Computed values

wurtzite ZnO in P6₃mc, Al atom occupying a Zn lattice site next to a missing Zn atom (Al_Zn–V_Zn), charge 0, spin 1/2, about C1 symmetry, nucleus: Zn with 4 O at 1.93 to 2.00 Å, 2.0 Å from the atom with the most spin
functional: r²SCAN on HSE06 geometries
remark: the isotropic part lacks core polarization
isotropic part of the zinc-67 hyperfine coupling: -17.9 MHz
Zn-67 anisotropic HFCC A_dip (A∥ = A_iso + 2A_dip): -1.83 MHz